First-principles data

non-crystalline InGaZnO4 formed by cooling at 3 kelvin per picosecond, O atom (bonded to 2 In and 1 Ga; to 1 In and 1 Ga without the defect; 3.40 Å from the defect) at an O vacancy holding one H (charge -1; as H on metal; the missing O was bonded to 2 In, 1 Ga and 1 Zn; nearest metals Zn at 1.7 Å, Ga at 1.7 Å, In at 2.0 Å, In at 2.3 Å and Zn at 3.2 Å) / DFT (r2SCAN) (remark: not checked against measurements; a learned potential made the glass; it may ionize in a larger cell; metals trap two of the electrons, and in HSE06 such forms are almost never as stable as charge +1; without the cell's charged background, about 0.2 eV higher per unit of positive charge; with the core hole its sign may differ) / initial-state contribution to the O 1s binding energy shift from the average over O atoms in the defect-free film -0.23 eV / initial-state contribution to the O 1s binding energy shift, referenced to the same atom with no defect present 0.42 eV